Q: What does r2SCAN+rVV10 give for orthorhombic SnRb<sub>2</sub>I<sub>4</sub> (Cmce, No. 64)?
A: The formation energy is -1.18 eV/atom.

Task: estimate the r²SCAN result for orthorhombic TiLi<sub>2</sub>GeO<sub>5</sub> (Aem2, No. 39).
Answer: formation energy -2.53 eV/atom

Task: estimate the GGA-PBE result for cubic PtSiSb (P2<sub>1</sub>3, No. 198).
Answer: formation energy -0.38 eV/atom

Task: estimate the r²SCAN result for Y3Mn3Ga2B (P-62m).
Answer: formation energy -0.37 eV/atom

Task: estimate the r2SCAN+rVV10 result for orthorhombic CdLi<sub>2</sub>SiS<sub>4</sub> (Pmn2<sub>1</sub>, No. 31).
Answer: formation energy -1.14 eV/atom

Q: What does r²SCAN give for trigonal CeK<sub>2</sub>F<sub>6</sub> (P-3m1, No. 164)?
A: The formation energy is -3.57 eV/atom.

Task: estimate the r2SCAN+rVV10 result for Rb2CdCl4 (I4/mmm).
Answer: formation energy -1.95 eV/atom

Task: estimate the GGA-PBE result for orthorhombic CuCa<sub>3</sub>Sr (Cmcm, No. 63).
Answer: formation energy -0.05 eV/atom

Q: What does r²SCAN give for trigonal Al<sub>2</sub>CaSi<sub>2</sub> (P-3m1, No. 164)?
A: The formation energy is -0.36 eV/atom.

Q: What does r²SCAN give for tetragonal GaNa<sub>5</sub>S<sub>4</sub> (P-42<sub>1</sub>c, No. 114)?
A: The formation energy is -1.20 eV/atom.

Q: What does r²SCAN give for monoclinic V<sub>2</sub>O<sub>2</sub>N (Cc, No. 9)?
A: The formation energy is -2.06 eV/atom.

Q: What does r²SCAN give for cubic ZnNiMn<sub>2</sub> (Fm-3m, No. 225)?
A: The formation energy is -0.19 eV/atom.

Q: What does r2SCAN+U give for tetragonal Fe<sub>2</sub>PO<sub>4</sub>Cl (I4<sub>1</sub>/a, No. 88)?
A: The formation energy is -1.84 eV/atom.

Q: What does r²SCAN give for trigonal Sn<sub>2</sub>Au<sub>3</sub>CuLi<sub>2</sub> (P3m1, No. 156)?
A: The formation energy is -0.31 eV/atom.

Q: What does r²SCAN give for monoclinic Ga<sub>4</sub>Ba<sub>3</sub>O<sub>9</sub> (C2, No. 5)?
A: The formation energy is -2.44 eV/atom.

Task: estimate the r²SCAN result for tetragonal InKTe<sub>2</sub> (I-42d, No. 122).
Answer: formation energy -0.84 eV/atom